DFT results

compound	space group	theory	result	expt.
orthorhombic CuGeZr (101) surface	Pnma	r2SCAN meta-GGA	surface energy γ 1.8 J/m2	-
orthorhombic Ir3Si	Cmcm	r2SCAN meta-GGA	formation energy -0.3 eV atom⁻¹	Ir3Si (I4/mcm): formation enthalpy = -36.7 kcal/mol (298 K)
Fe2GeAs	P21/c	r2SCAN meta-GGA	net magnetization 0.0 μB per atom	-
monoclinic Gd2Mn2O7	P21	r2SCAN meta-GGA	crystal density 7.23 g/cc; formation energy with respect to competing phases 23 meV per atom; atomization energy per atom 5.97 eV atom⁻¹	-